KNaTlPO4 (I-4) by PBEsol+D3(BJ) (remark: doubtful: it includes the strain energy of another functional's geometry) -> Na$_2$TlPO$_4$–K$_2$TlPO$_4$ mixing energy (I$\bar{4}$2m endmembers as reference) -3.307 meV/atom